We ran PBE0-D3(BJ)//ωB97X-D3(BJ) on the gas-phase dissociative electron attachment e⁻ + PH(NEtMe)2 → P(NEtMe)2⁻ + H (remark: not checked against measurements) and found that its thermochemical threshold energy at 0 K is 2.59 eV. We ran r2SCAN-D4//ωB97X-D3(BJ) on the gas-phase dissociative electron attachment e⁻ + P(NEtMe)2(OH) → P(NEtMe)(OH)⁻ + NEtMe (remark: not checked against measurements) and found that its thermochemical threshold energy at 0 K is 2.29 eV. When the gas-phase dissociative ionization e⁻ + AlCl2(OPh) → AlCl2 + OPh⁺ + 2 e⁻ is calculated with CCSD(T)//ωB97X-D3(BJ) (remark: not checked against measurements), the thermochemical threshold energy at 0 K is 12.75 eV. We ran B2GP-PLYP-D3(BJ)//ωB97X-D3(BJ) on the gas-phase dissociative ionization e⁻ + BMe2(tBu) → BMe(tBu) + CH3⁺ + 2 e⁻ (remark: not checked against measurements) and found that its thermochemical threshold energy at 0 K is 14.08 eV. We ran r2SCAN-D4//ωB97X-D3(BJ) on the gas-phase ion-pair formation e⁻ + Mo(NtBu)2(NMe2) → Mo(NtBu)2⁻ + NMe2⁺ (rearranged) + e⁻ (remark: not checked against measurements) and found that its thermochemical threshold energy at 0 K is 8.23 eV. When the gas-phase dissociative electron attachment e⁻ + NbHEt4 → NbHEt3 + C2H5⁻ is calculated with r2SCAN-D4//ωB97X-D3(BJ) (remark: not checked against measurements), the thermochemical threshold energy at 0 K is 2.23 eV. We ran CCSD(T)//ωB97X-D3(BJ) on the gas-phase dissociative electron attachment e⁻ + LaH(NMe2)2 → La(NMe2)2 + H⁻ (remark: not checked against measurements) and found that its thermochemical threshold energy at 0 K is 2.12 eV. When the gas-phase dissociative electron attachment e⁻ + Y(NH2)(NMe2)2 → Y(NMe2)2 + NH2⁻ is calculated with CCSD(T)//ωB97X-D3(BJ) (remark: not checked against measurements), the thermochemical threshold energy at 0 K is 3.42 eV. We ran ωB97M-V//ωB97X-D3(BJ) on the gas-phase dissociative ionization e⁻ + IrCp(vtms) → Ir(vtms)⁺ (rearranged) + Cp + 2 e⁻ (vtms: vinyltrimethylsilane) (remark: not checked against measurements) and found that its thermochemical threshold energy at 0 K is 10.27 eV. When the gas-phase dissociative ionization e⁻ + SnMe3(GeH3) → SnMe3 + GeH3⁺ + 2 e⁻ is calculated with CCSD(T)//ωB97X-D3(BJ) (remark: not checked against measurements), the thermochemical threshold energy at 0 K is 10.81 eV. We ran ωB97M-V//ωB97X-D3(BJ) on the gas-phase dissociative ionization e⁻ + IrCp(CO)(NCMe) → IrCp(NCMe)⁺ (rearranged) + CO + 2 e⁻ (NCMe: acetonitrile) (remark: not checked against measurements; far from the other functionals) and found that its thermochemical threshold energy at 0 K is 8.35 eV. When the gas-phase dissociative electron attachment e⁻ + ScH(NEtMe)2 → Sc(NEtMe)2⁻ + H is calculated with B2GP-PLYP-D3(BJ)//ωB97X-D3(BJ) (remark: not checked against measurements), the thermochemical threshold energy at 0 K is 2.55 eV. When the gas-phase dissociative electron attachment e⁻ + PdH(hfac) → PdH⁻ + hfac (hfac: hexafluoroacetylacetonato) is calculated with PBE0-D3(BJ)//ωB97X-D3(BJ) (remark: not checked against measurements), the thermochemical threshold energy at 0 K is 1.63 eV. We ran B2GP-PLYP-D3(BJ)//ωB97X-D3(BJ) on the gas-phase ion-pair formation e⁻ + NbF4(OtBu) → NbF3(OtBu)⁺ + F⁻ + e⁻ (remark: not checked against measurements) and found that its thermochemical threshold energy at 0 K is 8.71 eV. When the gas-phase dissociative ionization e⁻ + PtMe3(NH2) → PtMe2(NH2)⁺ + CH3 + 2 e⁻ is calculated with CCSD(T)//ωB97X-D3(BJ) (remark: not checked against measurements), the thermochemical threshold energy at 0 K is 9.37 eV. We ran ωB97M-V//ωB97X-D3(BJ) on e + TaCl₄(NiPr₂) → Cl + TaCl₃(NiPr₂)+ + 2e (dissociative ionization, gas phase) (remark: not checked against measurements) and found that its thermochemical threshold energy at 0 K is 9.87 eV.